Task: estimate the RPBE on r2SCAN geometries result for Sn on N's site in TiTaN2 in I41/amd (an ordered alloy) (remark: not checked against measurements).
Answer: solution energy (against bulk Sn and N2) 9.78 eV

Q: What does r2SCAN+rVV10 give for the reaction Zn-O + NH3 → Zn-NH2 + H-O of one molecule with one Zn-O bond in ZnSnO3 (amorphous) (at one 1.92 Å bond picked for a low transition state, with the attacked Zn bonded to 4 O, and the leaving O to 2 Zn and 1 Sn at angles of 123° and 125° to the bond) (remark: not checked against measurements; a learned potential made the glass; other bonds change too; the search is unsure in glasses with a metal)?
A: The energy of the molecule beside the bond before it reacts (relative to the free gas and the empty glass) is 0.12 eV.

Task: estimate the PBE0-D3(BJ)//ωB97X-D3(BJ) result for the gas-phase dissociative electron attachment e⁻ + AsH(NEt2)2 → As(NEt2)2 + H⁻ (remark: not checked against measurements).
Answer: thermochemical threshold energy at 0 K 2.13 eV

Task: estimate the PBEsol result for W segregated to the coincidence interface between Rh(111) and TiN(001) (one solute atom per 1.00 nm², matched at 16:11 surface cells, rotated by 4.3°, TiN strained by 2.4% and -0.8%) (remark: not checked against measurements; an idealized interface, with no sites tried inside the TiN).
Answer: segregation energy from a substitutional site in bulk Rh (negative if bound) (most stable site) -0.18 eV